Computed values

MACE-MPA-0 (machine-learned potential) run on ordered Ta₀.₅Nb₀.₅N [No. 44] finished: volume per atom = 11.0 Å³/atom
DFT-PBE run on ordered Cd₁.₅Mg₁.₅P₂ [No. 111] finished: electron effective mass m* = 0.06 m0
DFT-PBE run on GeBi2SeTe3, sheet (remark: doubtful) finished: electron affinity χ = 4.18 eV
HSE06@PBE run on BiSbS3, sheet, +0.75% uniaxial strain in its plane, at right angles to a shortest lattice vector finished: calculated E_gap = 1.35 eV
PET-OMAD-S (machine-learned potential) run on SnZrGe2Si2N8 [Pm], +3% biaxial strain in the (010) plane finished: volume per atom = 13.7 Å³/atom
TPSS run on Hf3ZrS8 [P-4m2] finished: electron effective mass m* = 0.49 m0
HSE03 run on BiSb₃Se₃Te₃ [No. 160] finished: calculated E_gap = 0.20 eV
SCAN run on BiSbSe₂Te, 2D form, -2% biaxial strain in its plane finished: electron affinity χ = 4.61 eV